Relaxed structures from a DFT study of Ag on Nb's site at the 1/2⟨111⟩ 71° mixed dislocation in Nb (Im-3m)

They can include metastable forms and reference structures, such as a clean host or a free molecule. Learned potentials proposed many of the starting structures, and made any amorphous part.

The defect in the dipole's cell (AgNb413), relaxed in PBEsol with the first 219 atoms held:
414
Lattice="30.7444 0 -0.4724 1.2565 27.8429 0.4441 0 0 8.5031" pbc="T T T"
Nb 30.589 0.987 -0.059
Nb 30.457 5.461 -0.126
Nb 26.357 7.661 -0.135
Nb 18.396 7.866 -0.108
Nb 22.403 10.064 -0.128
Nb 30.254 10.107 -0.138
Nb 14.752 10.514 -0.018
Nb 10.872 8.431 0.123
Nb 10.966 13.136 0.099
Nb 7.105 10.689 0.186
Nb 3.264 12.769 0.234
Nb 3.557 7.941 0.307
Nb 3.998 3.44 0.402
Nb 8.165 5.905 0.442
Nb 8.289 1.437 0.559
Nb 12.51 3.631 0.707
Nb 29.146 3.159 0.826
Nb 25.023 5.361 0.81
Nb 16.885 5.607 0.83
Nb 29.027 7.71 0.813
Nb 21.031 7.76 0.818
Nb 25.02 9.994 0.808
Nb 28.905 12.417 0.795
Nb 17.26 10.335 0.872
Nb 13.279 8.176 0.956
Nb 13.538 13.018 1
Nb 9.66 15.501 1.049
Nb 9.613 20.188 1.047
Nb 5.512 22.385 1.038
Nb 9.574 24.763 1.041
Nb 5.377 26.858 0.972
Nb 9.675 10.825 1.059
Nb 5.803 12.966 1.114
Nb 5.719 17.738 1.05
Nb 6.088 8.137 1.176
Nb 1.967 15.075 1.151
Nb 2.453 5.571 1.292
Nb 2.082 10.26 1.252
Nb 2.664 1.147 1.396
Nb 6.842 3.615 1.421
Nb 11.069 1.441 1.576
Nb 11.181 5.919 1.677
Nb 27.733 5.382 1.756
Nb 23.688 7.681 1.753
Nb 15.797 7.991 1.822
Nb 27.645 10.01 1.756
Nb 19.812 10.186 1.781
Nb 12.248 10.722 1.935
Nb 8.502 8.416 1.996
Nb 8.373 13.119 2.012
Nb 4.503 15.269 2.04
Nb 12.254 15.465 1.982
Nb 8.328 17.838 1.99
Nb 4.289 20.036 1.993
Nb 8.236 22.465 1.99
Nb 4.041 24.561 1.959
Nb 8.168 26.983 1.956
Nb 4.601 10.456 2.142
Nb 0.938 7.81 2.226
Nb 0.727 12.575 2.179
Nb 1.182 3.284 2.259
Nb 5.244 5.707 2.257
Nb 5.489 1.309 2.388
Nb 9.678 3.696 2.482
Nb 30.457 5.461 2.708
Nb 14.103 5.736 2.703
Nb 26.357 7.661 2.7
Nb 18.396 7.866 2.727
Nb 22.403 10.064 2.706
Nb 30.254 10.107 2.697
Nb 30.589 0.987 2.775
Nb 14.752 10.515 2.816
Nb 2.558 26.698 2.823
Nb 10.966 13.136 2.933
Nb 10.952 17.855 2.938
Nb 6.943 20.136 2.934
Nb 2.772 22.274 2.927
Nb 6.821 24.687 2.921
Nb 10.939 27.037 2.932
Nb 10.872 8.432 2.958
Nb 7.105 10.689 3.02
Nb 7.068 15.429 2.952
Nb 3.148 17.584 2.966
Nb 3.557 7.941 3.141
Nb 3.264 12.769 3.068
Nb 3.998 3.44 3.236
Nb 8.165 5.905 3.276
Nb 8.289 1.437 3.393
Nb 12.509 3.631 3.541
Nb 25.023 5.361 3.644
Nb 29.027 7.71 3.647
Nb 25.02 9.994 3.643
Nb 28.905 12.417 3.629
Nb 29.146 3.159 3.66
Nb 16.885 5.607 3.665
Nb 21.031 7.76 3.652
Nb 17.26 10.335 3.706
Nb 13.28 8.177 3.79
Nb 13.538 13.018 3.834
Nb 5.377 26.858 3.806
Nb 9.676 10.825 3.894
Nb 5.803 12.967 3.948
Nb 9.66 15.501 3.884
Nb 5.718 17.738 3.884
Nb 9.613 20.188 3.881
Nb 5.512 22.385 3.873
Nb 9.574 24.763 3.875
Nb 6.088 8.137 4.011
Nb 1.967 15.075 3.985
Nb 2.453 5.571 4.126
Nb 2.081 10.26 4.086
Nb 2.664 1.147 4.23
Nb 6.842 3.615 4.256
Nb 11.069 1.441 4.411
Nb 11.181 5.919 4.512
Nb 27.733 5.382 4.591
Nb 23.688 7.681 4.587
Nb 27.644 10.01 4.591
Nb 19.812 10.186 4.616
Nb 15.797 7.991 4.657
Nb 8.502 8.416 4.83
Nb 12.248 10.722 4.769
Nb 8.373 13.119 4.846
Nb 12.254 15.465 4.816
Nb 8.328 17.838 4.824
Nb 4.289 20.036 4.827
Nb 8.236 22.465 4.825
Nb 4.041 24.561 4.794
Nb 8.168 26.983 4.79
Nb 4.503 15.27 4.874
Nb 4.601 10.456 4.977
Nb 0.727 12.575 5.013
Nb 1.182 3.284 5.094
Nb 5.244 5.707 5.091
Nb 0.938 7.81 5.06
Nb 5.489 1.309 5.222
Nb 9.678 3.696 5.316
Nb 30.457 5.461 5.543
Nb 14.103 5.736 5.537
Nb 26.357 7.661 5.534
Nb 22.403 10.064 5.54
Nb 30.254 10.107 5.531
Nb 30.589 0.987 5.609
Nb 18.396 7.866 5.561
Nb 14.752 10.514 5.65
Nb 2.558 26.697 5.657
Nb 10.872 8.432 5.792
Nb 10.966 13.136 5.768
Nb 7.069 15.429 5.786
Nb 3.148 17.584 5.801
Nb 10.952 17.856 5.772
Nb 6.943 20.136 5.768
Nb 2.772 22.274 5.761
Nb 6.821 24.687 5.755
Nb 10.939 27.037 5.767
Nb 7.105 10.689 5.855
Nb 3.264 12.769 5.902
Nb 3.557 7.941 5.976
Nb 3.998 3.44 6.071
Nb 8.165 5.905 6.11
Nb 8.289 1.437 6.228
Nb 12.51 3.63 6.376
Nb 29.146 3.159 6.495
Nb 25.023 5.361 6.478
Nb 16.885 5.607 6.499
Nb 29.027 7.71 6.481
Nb 21.031 7.76 6.487
Nb 25.02 9.994 6.477
Nb 17.26 10.335 6.54
Nb 28.905 12.417 6.463
Nb 13.28 8.177 6.625
Nb 5.377 26.858 6.64
Nb 9.676 10.825 6.728
Nb 13.538 13.018 6.668
Nb 9.66 15.502 6.718
Nb 5.719 17.738 6.718
Nb 9.613 20.188 6.715
Nb 5.512 22.385 6.707
Nb 9.574 24.763 6.71
Nb 6.088 8.137 6.845
Nb 5.803 12.967 6.783
Nb 1.967 15.075 6.819
Nb 2.082 10.26 6.921
Nb 2.453 5.571 6.96
Nb 2.664 1.147 7.064
Nb 6.842 3.615 7.09
Nb 11.069 1.441 7.245
Nb 11.181 5.919 7.346
Nb 27.733 5.382 7.425
Nb 23.687 7.681 7.422
Nb 27.644 10.01 7.425
Nb 19.812 10.186 7.45
Nb 15.797 7.991 7.491
Nb 12.248 10.722 7.603
Nb 4.041 24.561 7.628
Nb 8.168 26.983 7.624
Nb 8.502 8.416 7.665
Nb 8.373 13.119 7.68
Nb 4.503 15.27 7.708
Nb 12.254 15.465 7.651
Nb 8.328 17.838 7.658
Nb 4.289 20.036 7.662
Nb 8.236 22.465 7.659
Nb 4.601 10.456 7.811
Nb 0.727 12.575 7.847
Nb 1.182 3.284 7.928
Nb 5.244 5.707 7.926
Nb 0.938 7.81 7.894
Nb 5.489 1.31 8.056
Nb 9.678 3.696 8.15
Nb 14.103 5.736 8.371
Nb 2.558 26.698 8.491
Nb 7.068 15.429 8.62
Nb 3.148 17.584 8.635
Nb 10.952 17.855 8.606
Nb 6.943 20.136 8.602
Nb 2.772 22.274 8.595
Nb 6.821 24.687 8.589
Nb 10.939 27.037 8.601
Nb 22.26 0.873 -0.154
Nb 30.172 14.879 -0.204
Nb 26.395 3.087 -0.131
Nb 18.149 3.308 -0.139
Nb 22.32 5.407 -0.132
Nb 26.315 12.346 -0.139
Nb 18.601 12.673 -0.058
Nb 22.436 14.829 -0.088
Nb 18.717 17.517 0.043
Nb 14.826 15.342 0.065
Nb 19.081 22.237 0.096
Nb 23.49 24.243 0.191
Nb 19.302 26.685 0.194
Nb 27.676 26.412 0.356
Nb 27.807 21.947 0.47
Nb 16.674 1.161 0.727
Nb 28.864 17.161 0.721
Nb 25.027 0.816 0.822
Nb 20.915 3.178 0.809
Nb 21.147 12.512 0.847
Nb 25.01 14.709 0.812
Nb 25.064 19.411 0.772
Nb 21.223 17.332 0.93
Nb 17.372 15.179 0.964
Nb 13.569 17.789 1.041
Nb 17.585 19.985 1.026
Nb 1.224 24.405 0.981
Nb 1.671 19.904 1.076
Ag 21.894 22.099 1.098
Nb 13.654 22.445 1.051
Nb 17.83 24.54 1.065
Nb 13.71 26.982 1.073
Nb 22.096 26.513 1.18
Nb 26.285 24.153 1.267
Nb 30.477 26.537 1.359
Nb 30.727 22.14 1.485
Nb 31.371 17.391 1.602
Nb 19.481 1.005 1.707
Nb 15.344 3.463 1.727
Nb 27.602 14.73 1.732
Nb 27.448 19.448 1.739
Nb 27.797 0.863 1.791
Nb 23.656 3.093 1.752
Nb 19.61 5.497 1.766
Nb 23.72 12.384 1.763
Nb 23.719 17.133 1.802
Nb 16.074 12.849 1.886
Nb 19.899 15.001 1.858
Nb 20.157 19.837 1.93
Nb 16.159 17.671 1.964
Nb 12.283 20.171 1.994
Nb 16.375 22.352 1.985
Nb 12.313 24.759 1.995
Nb 24.869 21.935 2.084
Nb 20.59 24.441 2.071
Nb 16.489 26.855 2.05
Nb 24.88 26.4 2.164
Nb 29.124 24.236 2.325
Nb 13.861 1.32 2.579
Nb 30.17 14.881 2.63
Nb 29.876 19.71 2.56
Nb 22.259 0.87 2.677
Nb 26.393 3.084 2.705
Nb 18.15 3.308 2.696
Nb 22.32 5.407 2.703
Nb 26.314 12.348 2.696
Nb 22.438 14.835 2.744
Nb 26.295 17.027 2.679
Nb 18.6 12.673 2.777
Nb 22.692 19.695 2.777
Nb 14.826 15.341 2.899
Nb 18.702 17.503 2.878
Nb 14.939 20.096 2.931
Nb 19.086 22.247 2.94
Nb 10.949 22.489 2.938
Nb 15.058 24.673 2.945
Nb 23.441 24.214 3.039
Nb 19.28 26.717 3.039
Nb 27.672 26.413 3.187
Nb 27.821 21.948 3.307
Nb 25.023 0.81 3.647
Nb 16.678 1.155 3.566
Nb 20.915 3.179 3.644
Nb 25.009 14.715 3.644
Nb 28.866 17.163 3.553
Nb 25.086 19.412 3.621
Nb 21.146 12.514 3.68
Nb 17.372 15.181 3.802
Nb 21.221 17.351 3.751
Nb 1.224 24.405 3.816
Nb 13.571 17.789 3.876
Nb 1.667 19.904 3.908
Nb 17.584 19.992 3.855
Nb 21.857 22.123 3.936
Nb 13.651 22.446 3.882
Nb 17.829 24.546 3.897
Nb 13.709 26.982 3.908
Nb 22.108 26.525 4.007
Nb 26.273 24.157 4.097
Nb 30.475 26.536 4.194
Nb 30.723 22.142 4.321
Nb 31.371 17.39 4.435
Nb 19.487 0.996 4.547
Nb 27.798 0.864 4.624
Nb 23.659 3.097 4.586
Nb 15.343 3.463 4.561
Nb 19.61 5.499 4.599
Nb 23.72 12.386 4.597
Nb 27.602 14.729 4.564
Nb 23.731 17.122 4.645
Nb 27.472 19.435 4.572
Nb 16.074 12.848 4.72
Nb 19.9 15.004 4.691
Nb 16.161 17.672 4.8
Nb 20.183 19.863 4.761
Nb 12.281 20.17 4.828
Nb 16.352 22.353 4.832
Nb 12.311 24.759 4.829
Nb 24.766 21.931 4.898
Nb 20.626 24.382 4.889
Nb 16.486 26.853 4.889
Nb 24.896 26.418 5.008
Nb 29.12 24.231 5.16
Nb 13.863 1.317 5.415
Nb 29.883 19.709 5.4
Nb 22.258 0.872 5.507
Nb 26.395 3.086 5.539
Nb 18.149 3.309 5.53
Nb 22.319 5.409 5.537
Nb 26.314 12.346 5.53
Nb 30.172 14.88 5.464
Nb 26.303 17.026 5.515
Nb 18.6 12.673 5.611
Nb 22.435 14.833 5.579
Nb 22.697 19.676 5.612
Nb 14.824 15.341 5.734
Nb 18.711 17.512 5.703
Nb 14.942 20.091 5.765
Nb 19.096 22.234 5.766
Nb 10.945 22.49 5.773
Nb 15.061 24.674 5.78
Nb 23.447 24.206 5.878
Nb 19.292 26.7 5.859
Nb 27.679 26.41 6.017
Nb 27.797 21.935 6.133
Nb 16.68 1.153 6.404
Nb 28.869 17.157 6.39
Nb 25.022 0.81 6.484
Nb 20.915 3.177 6.479
Nb 21.147 12.512 6.513
Nb 25.009 14.71 6.478
Nb 25.106 19.418 6.456
Nb 17.371 15.178 6.634
Nb 21.233 17.334 6.599
Nb 13.569 17.79 6.709
Nb 1.671 19.905 6.743
Nb 17.582 19.988 6.699
Nb 21.864 22.102 6.715
Nb 13.652 22.445 6.716
Nb 1.224 24.405 6.651
Nb 17.84 24.529 6.746
Nb 13.709 26.98 6.741
Nb 26.273 24.156 6.936
Nb 22.103 26.516 6.854
Nb 30.475 26.537 7.027
Nb 30.725 22.139 7.154
Nb 31.372 17.39 7.271
Nb 19.485 0.994 7.377
Nb 23.658 3.094 7.421
Nb 15.345 3.462 7.393
Nb 19.61 5.497 7.433
Nb 23.72 12.383 7.432
Nb 27.603 14.728 7.401
Nb 27.47 19.432 7.418
Nb 27.797 0.864 7.459
Nb 19.897 15.001 7.525
Nb 23.74 17.104 7.468
Nb 16.074 12.851 7.554
Nb 16.161 17.669 7.633
Nb 20.177 19.83 7.585
Nb 12.28 20.171 7.664
Nb 24.81 21.928 7.734
Nb 16.344 22.348 7.652
Nb 20.645 24.372 7.726
Nb 12.312 24.757 7.665
Nb 16.493 26.853 7.72
Nb 24.902 26.431 7.832
Nb 29.122 24.23 7.99
Nb 13.863 1.317 8.248
Nb 29.884 19.708 8.235
Nb 26.302 17.02 8.348
Nb 22.682 19.645 8.438
Nb 14.94 20.092 8.601
Nb 10.946 22.49 8.606
Nb 15.061 24.673 8.615

The defect in the dipole's cell (AgNb413), relaxed in PBEsol with the first 222 atoms held:
414
Lattice="30.7444 0 -0.4724 1.2565 27.8429 0.4441 0 0 8.5031" pbc="T T T"
Nb 18.149 3.307 -0.14
Nb 22.319 5.407 -0.131
Nb 30.457 5.461 -0.126
Nb 26.357 7.661 -0.135
Nb 18.396 7.866 -0.108
Nb 22.403 10.064 -0.128
Nb 30.254 10.107 -0.138
Nb 18.601 12.674 -0.056
Nb 14.752 10.514 -0.018
Nb 10.872 8.431 0.123
Nb 10.966 13.136 0.099
Nb 14.827 15.341 0.065
Nb 7.105 10.689 0.186
Nb 3.557 7.941 0.307
Nb 3.998 3.44 0.402
Nb 8.165 5.905 0.442
Nb 8.289 1.437 0.559
Nb 16.674 1.158 0.729
Nb 12.51 3.631 0.707
Nb 25.023 5.361 0.81
Nb 16.885 5.607 0.83
Nb 29.027 7.71 0.813
Nb 21.031 7.76 0.818
Nb 25.02 9.994 0.808
Nb 21.147 12.513 0.847
Nb 17.26 10.335 0.872
Nb 13.279 8.176 0.956
Nb 13.538 13.018 1
Nb 17.373 15.18 0.97
Nb 9.66 15.501 1.049
Nb 13.57 17.788 1.04
Nb 9.613 20.188 1.047
Nb 13.65 22.444 1.043
Nb 9.574 24.763 1.041
Nb 9.675 10.825 1.059
Nb 5.803 12.966 1.114
Nb 13.706 26.983 1.07
Nb 6.088 8.137 1.176
Nb 2.453 5.571 1.292
Nb 2.082 10.26 1.252
Nb 6.842 3.615 1.421
Nb 11.069 1.441 1.576
Nb 15.344 3.463 1.724
Nb 11.181 5.919 1.677
Nb 19.61 5.498 1.765
Nb 23.688 7.681 1.753
Nb 15.797 7.991 1.822
Nb 27.645 10.01 1.756
Nb 19.812 10.186 1.781
Nb 12.248 10.722 1.935
Nb 16.075 12.85 1.887
Nb 8.502 8.416 1.996
Nb 8.373 13.119 2.012
Nb 12.254 15.465 1.982
Nb 16.162 17.668 1.966
Nb 8.328 17.838 1.99
Nb 12.283 20.17 1.993
Nb 16.358 22.355 1.983
Nb 12.312 24.758 1.993
Nb 16.486 26.857 2.045
Nb 8.168 26.983 1.956
Nb 4.601 10.456 2.142
Nb 0.938 7.81 2.226
Nb 5.244 5.707 2.257
Nb 5.489 1.309 2.388
Nb 9.678 3.696 2.482
Nb 13.861 1.32 2.578
Nb 18.149 3.307 2.694
Nb 22.319 5.407 2.704
Nb 30.457 5.461 2.708
Nb 14.103 5.736 2.703
Nb 26.357 7.661 2.7
Nb 18.396 7.866 2.727
Nb 22.403 10.064 2.706
Nb 30.254 10.107 2.697
Nb 14.752 10.515 2.816
Nb 18.601 12.674 2.778
Nb 10.966 13.136 2.933
Nb 14.827 15.341 2.9
Nb 10.952 17.855 2.938
Nb 14.94 20.092 2.929
Nb 10.946 22.489 2.937
Nb 15.053 24.675 2.938
Nb 10.939 27.037 2.932
Nb 10.872 8.432 2.958
Nb 7.105 10.689 3.02
Nb 7.068 15.429 2.952
Nb 3.557 7.941 3.141
Nb 3.998 3.44 3.236
Nb 8.165 5.905 3.276
Nb 8.289 1.437 3.393
Nb 12.509 3.631 3.541
Nb 16.674 1.158 3.563
Nb 25.023 5.361 3.644
Nb 29.027 7.71 3.647
Nb 25.02 9.994 3.643
Nb 16.885 5.607 3.665
Nb 21.031 7.76 3.652
Nb 17.26 10.335 3.706
Nb 21.147 12.513 3.681
Nb 13.28 8.177 3.79
Nb 13.538 13.018 3.834
Nb 17.373 15.18 3.804
Nb 9.676 10.825 3.894
Nb 5.803 12.967 3.948
Nb 9.66 15.501 3.884
Nb 13.57 17.788 3.875
Nb 9.613 20.188 3.881
Nb 13.65 22.444 3.878
Nb 9.574 24.763 3.875
Nb 13.706 26.983 3.904
Nb 6.088 8.137 4.011
Nb 2.453 5.571 4.126
Nb 2.081 10.26 4.086
Nb 6.842 3.615 4.256
Nb 11.069 1.441 4.411
Nb 11.181 5.919 4.512
Nb 15.344 3.463 4.558
Nb 19.61 5.498 4.599
Nb 23.688 7.681 4.587
Nb 27.644 10.01 4.591
Nb 19.812 10.186 4.616
Nb 15.797 7.991 4.657
Nb 16.075 12.85 4.722
Nb 8.502 8.416 4.83
Nb 12.248 10.722 4.769
Nb 8.373 13.119 4.846
Nb 12.254 15.465 4.816
Nb 16.162 17.668 4.8
Nb 8.328 17.838 4.824
Nb 12.283 20.17 4.828
Nb 16.358 22.355 4.817
Nb 12.312 24.758 4.828
Nb 8.168 26.983 4.79
Nb 16.486 26.857 4.879
Nb 4.601 10.456 4.977
Nb 5.244 5.707 5.091
Nb 0.938 7.81 5.06
Nb 5.489 1.309 5.222
Nb 9.678 3.696 5.316
Nb 13.861 1.319 5.412
Nb 18.149 3.307 5.528
Nb 22.319 5.407 5.538
Nb 30.457 5.461 5.543
Nb 14.103 5.736 5.537
Nb 26.357 7.661 5.534
Nb 22.403 10.064 5.54
Nb 30.254 10.107 5.531
Nb 18.396 7.866 5.561
Nb 18.601 12.674 5.613
Nb 14.752 10.514 5.65
Nb 14.827 15.341 5.734
Nb 10.872 8.432 5.792
Nb 10.966 13.136 5.768
Nb 7.069 15.429 5.786
Nb 10.952 17.856 5.772
Nb 14.94 20.092 5.763
Nb 10.947 22.489 5.772
Nb 15.053 24.675 5.772
Nb 10.939 27.037 5.767
Nb 7.105 10.689 5.855
Nb 3.557 7.941 5.976
Nb 3.998 3.44 6.071
Nb 8.165 5.905 6.11
Nb 8.289 1.437 6.228
Nb 16.674 1.158 6.397
Nb 12.51 3.63 6.376
Nb 25.023 5.361 6.478
Nb 16.885 5.607 6.499
Nb 29.027 7.71 6.481
Nb 21.031 7.76 6.487
Nb 25.02 9.994 6.477
Nb 17.26 10.335 6.54
Nb 21.147 12.513 6.516
Nb 13.28 8.177 6.625
Nb 17.373 15.18 6.638
Nb 9.676 10.825 6.728
Nb 13.538 13.018 6.668
Nb 9.66 15.502 6.718
Nb 13.57 17.788 6.709
Nb 9.613 20.188 6.715
Nb 13.65 22.444 6.712
Nb 9.574 24.763 6.71
Nb 13.706 26.983 6.739
Nb 6.088 8.137 6.845
Nb 5.803 12.967 6.783
Nb 2.082 10.26 6.921
Nb 2.453 5.571 6.96
Nb 6.842 3.615 7.09
Nb 11.069 1.441 7.245
Nb 11.181 5.919 7.346
Nb 15.344 3.463 7.393
Nb 19.61 5.498 7.433
Nb 23.687 7.681 7.422
Nb 27.644 10.01 7.425
Nb 19.812 10.186 7.45
Nb 15.797 7.991 7.491
Nb 12.248 10.722 7.603
Nb 16.075 12.85 7.556
Nb 16.162 17.668 7.634
Nb 8.168 26.983 7.624
Nb 8.502 8.416 7.665
Nb 8.373 13.119 7.68
Nb 12.254 15.465 7.651
Nb 8.328 17.838 7.658
Nb 12.283 20.17 7.662
Nb 16.358 22.355 7.652
Nb 12.312 24.758 7.662
Nb 16.486 26.857 7.713
Nb 4.601 10.456 7.811
Nb 5.244 5.707 7.926
Nb 0.938 7.81 7.894
Nb 5.489 1.31 8.056
Nb 13.861 1.32 8.246
Nb 9.678 3.696 8.15
Nb 14.103 5.736 8.371
Nb 7.068 15.429 8.62
Nb 10.952 17.855 8.606
Nb 14.94 20.092 8.598
Nb 10.947 22.489 8.606
Nb 15.053 24.675 8.607
Nb 10.939 27.037 8.601
Nb 22.261 0.87 -0.166
Nb 30.168 14.878 -0.2
Nb 30.591 0.991 -0.06
Nb 26.394 3.086 -0.131
Nb 26.314 12.35 -0.136
Nb 22.437 14.835 -0.083
Nb 18.717 17.52 0.045
Nb 19.082 22.245 0.086
Nb 3.263 12.768 0.235
Nb 23.464 24.217 0.2
Nb 19.293 26.696 0.182
Nb 27.681 26.393 0.339
Ag 27.797 21.99 0.387
Nb 28.863 17.168 0.732
Nb 25.028 0.818 0.809
Nb 20.914 3.18 0.81
Nb 29.146 3.159 0.823
Nb 28.903 12.419 0.794
Nb 25.007 14.714 0.819
Nb 25.12 19.389 0.806
Nb 21.226 17.344 0.937
Nb 17.576 19.987 1.022
Nb 21.866 22.117 1.043
Nb 5.508 22.385 1.033
Nb 1.211 24.393 0.967
Nb 5.375 26.856 0.968
Nb 5.718 17.739 1.051
Nb 1.668 19.898 1.077
Nb 17.819 24.546 1.053
Nb 1.965 15.07 1.155
Nb 22.105 26.533 1.165
Nb 26.26 24.179 1.272
Nb 30.471 26.524 1.343
Nb 2.663 1.145 1.394
Nb 30.714 22.106 1.484
Nb 31.374 17.372 1.602
Nb 19.481 0.997 1.701
Nb 27.597 14.731 1.736
Nb 27.504 19.493 1.735
Nb 27.793 0.862 1.782
Nb 23.655 3.095 1.752
Nb 27.734 5.382 1.755
Nb 23.72 12.384 1.765
Nb 23.73 17.126 1.822
Nb 19.899 15.006 1.862
Nb 20.178 19.862 1.931
Nb 4.035 24.557 1.95
Nb 4.503 15.269 2.042
Nb 4.288 20.034 1.991
Nb 8.235 22.466 1.989
Nb 20.624 24.388 2.023
Nb 24.755 21.931 2.061
Nb 0.725 12.573 2.18
Nb 24.886 26.434 2.175
Nb 1.181 3.283 2.258
Nb 29.112 24.228 2.297
Nb 30.168 14.876 2.635
Nb 29.909 19.644 2.606
Nb 22.265 0.868 2.675
Nb 26.393 3.086 2.702
Nb 26.313 12.346 2.698
Nb 26.302 17.027 2.694
Nb 30.586 0.982 2.765
Nb 22.437 14.834 2.75
Nb 22.704 19.688 2.801
Nb 2.553 26.693 2.813
Nb 18.717 17.521 2.879
Nb 6.944 20.137 2.932
Nb 19.082 22.245 2.919
Nb 2.778 22.266 2.921
Nb 6.82 24.685 2.917
Nb 3.15 17.578 2.971
Nb 23.468 24.222 3.028
Nb 19.293 26.696 3.018
Nb 3.263 12.77 3.07
Nb 27.675 26.397 3.166
Nb 27.83 21.946 3.304
Nb 25.03 0.816 3.65
Nb 20.913 3.178 3.643
Nb 28.904 12.419 3.631
Nb 28.856 17.149 3.568
Nb 25.113 19.407 3.615
Nb 29.147 3.16 3.656
Nb 25.006 14.709 3.653
Nb 21.228 17.343 3.772
Nb 1.207 24.388 3.791
Nb 5.374 26.854 3.802
Nb 5.719 17.738 3.885
Nb 1.679 19.894 3.914
Nb 17.575 19.987 3.857
Nb 21.861 22.115 3.883
Nb 5.511 22.386 3.87
Nb 17.818 24.546 3.887
Nb 1.965 15.068 3.99
Nb 22.101 26.532 4.004
Nb 26.293 24.14 4.085
Nb 2.664 1.145 4.226
Nb 30.479 26.541 4.183
Nb 30.712 22.124 4.309
Nb 31.374 17.374 4.447
Nb 19.48 0.996 4.537
Nb 27.792 0.866 4.613
Nb 23.654 3.097 4.588
Nb 27.733 5.384 4.589
Nb 23.72 12.385 4.6
Nb 27.598 14.733 4.57
Nb 27.47 19.443 4.583
Nb 19.9 15.006 4.696
Nb 23.728 17.127 4.654
Nb 20.181 19.863 4.767
Nb 4.286 20.033 4.827
Nb 8.236 22.466 4.823
Nb 4.035 24.557 4.784
Nb 4.505 15.267 4.876
Nb 24.801 21.924 4.885
Nb 20.624 24.389 4.856
Nb 0.727 12.571 5.015
Nb 24.891 26.419 4.994
Nb 1.183 3.283 5.09
Nb 29.126 24.231 5.126
Nb 29.883 19.702 5.414
Nb 22.264 0.867 5.511
Nb 26.394 3.086 5.537
Nb 26.314 12.349 5.533
Nb 30.168 14.875 5.473
Nb 26.293 17.025 5.528
Nb 30.586 0.988 5.602
Nb 22.436 14.836 5.586
Nb 22.706 19.683 5.639
Nb 2.56 26.695 5.646
Nb 18.717 17.52 5.713
Nb 2.77 22.272 5.748
Nb 3.15 17.583 5.805
Nb 6.943 20.138 5.767
Nb 19.083 22.247 5.753
Nb 6.82 24.687 5.752
Nb 3.264 12.767 5.904
Nb 23.468 24.219 5.868
Nb 19.294 26.694 5.852
Nb 27.798 21.97 6.038
Nb 27.674 26.409 6.013
Nb 28.863 17.174 6.408
Nb 25.03 0.814 6.481
Nb 20.916 3.175 6.477
Nb 29.147 3.161 6.492
Nb 28.905 12.419 6.464
Nb 25.007 14.714 6.488
Nb 25.122 19.417 6.471
Nb 21.225 17.344 6.605
Nb 1.219 24.41 6.636
Nb 5.375 26.857 6.635
Nb 5.717 17.738 6.72
Nb 17.577 19.987 6.69
Nb 21.852 22.114 6.708
Nb 5.51 22.386 6.703
Nb 17.818 24.545 6.723
Nb 1.965 15.073 6.821
Nb 1.665 19.903 6.751
Nb 22.108 26.532 6.836
Nb 26.29 24.154 6.917
Nb 30.491 26.556 7.004
Nb 2.665 1.147 7.061
Nb 30.722 22.141 7.128
Nb 31.379 17.374 7.275
Nb 19.481 0.995 7.37
Nb 23.658 3.093 7.422
Nb 27.734 5.382 7.423
Nb 23.721 12.386 7.434
Nb 27.598 14.739 7.407
Nb 27.475 19.474 7.411
Nb 27.798 0.871 7.453
Nb 19.899 15.006 7.531
Nb 23.728 17.128 7.489
Nb 20.182 19.863 7.604
Nb 4.036 24.559 7.619
Nb 4.503 15.268 7.711
Nb 4.286 20.039 7.66
Nb 24.732 21.926 7.72
Nb 8.234 22.466 7.658
Nb 20.625 24.389 7.69
Nb 0.726 12.574 7.848
Nb 24.909 26.399 7.837
Nb 1.183 3.284 7.924
Nb 29.157 24.287 7.94
Nb 29.9 19.689 8.255
Nb 26.304 17.043 8.364
Nb 22.715 19.686 8.47
Nb 2.557 26.697 8.485
Nb 3.15 17.584 8.639
Nb 6.942 20.138 8.602
Nb 2.758 22.273 8.59
Nb 6.819 24.687 8.587
